SnNaN in P63mc by rev-vdW-DF2 → lowest Γ-point phonon frequency excluding acoustic modes (imaginary reported as negative) 35.77 cm⁻¹
NiSrCl6 in R-3m by HSE (remark: doubtful: it relaxed to a cell whose proportions differ from the given one's by over 8%) → volume 29.1 Å^3/atom
Ag2MgGeSe4 in I-4, under uniaxial strain of +1.6% in the [100] direction, other dimensions fixed by GGA-PBEsol → strain energy 1.326 meV atom⁻¹, axial stress under uniaxial loading (tensile positive) 1.046 GPa
CdTlF6 in P-1 by BEEF-vdW → ΔH_f -1.73 eV per atom
RuNbSb half-Heusler by r²SCAN → lowest Γ-point phonon frequency excluding acoustic modes (imaginary reported as negative) 187.2 cm⁻¹, average high-frequency dielectric constant 20.16, directionally averaged lattice thermal conductivity κ_L at 300 K 23.88 W/m-K, directionally averaged lattice thermal conductivity at 300 K without isotope scattering 24.75 W/m-K, n_avg (long-wavelength limit, mean over directions) 4.490, extraordinary minus ordinary refractive index 0.000
ZnCdK2P2 in P-6m2 by HSE → calculated E_g^dir 0.939 eV
Ruddlesden-Popper Ba2SnO4 in I4/mmm, +1% uniaxial strain along [110] by GGA-PBEsol → strain energy 0.747 meV atom⁻¹, axial stress under uniaxial loading (tensile positive) 1.469 GPa
ZnHg2SnS4 in I-42m by r2SCAN+rVV10+SOC → ΔH_f -0.41 eV per atom
Ca2Fe2OS2F2 in I4/mmm by GGA-PBEsol → average DOS within approximately ±0.2 eV of the Fermi level 0.494 states/eV per atom, spin polarization near E_F -33.07 %, max. atomic spin moment m_s 2.574 μ_B
CaNaAt3 in P63/mmc, 2 GPa by HSEsol → calculated E_g^dir 2.276 eV
Pt4Ta in I4/m by GGA-PBEsol → average DOS within approximately ±0.4 eV of the Fermi level 0.980 states/eV per atom
Ag3K2RbSb2 in R-3m by r2SCAN-L → volume 31.8 Å^3/atom